Computed values

With r2SCAN meta-GGA, we obtain for the 30 In atoms in amorphous mixed oxide of indium, gallium and zinc in the atomic proportions 5:1:6 (sample 4, generated by quenching, no defect introduced) (remark: not checked against measurements; a learned potential made the glass) an initial-state In 1s XPS shift (std. dev. over atoms) of 0.28 eV, a min. In 1s ΔE_B (initial state, vs. mean) of -0.58 eV and a max. initial-state In 1s BE shift (vs. the mean of these In atoms) of 0.60 eV.